DFT results

Within r²SCAN, NaMg2AlF8 (space group Cmmm) is found to have an energy separation between the two highest valence bands of 0.05 eV. Within HSE, Nb3SIBr3Cl3 (space group P3m1) is found to have a computed minimum direct energy gap of 1.68 eV, a computed SOC-corrected band gap of 1.67 eV and a computed lowest direct energy gap with spin–orbit effects of 1.67 eV.